PtCs (space group P6$_3$/mmc, no. 194)
functional: r²SCAN+rVV10
cell volume per atom: 35.6 A^3/atom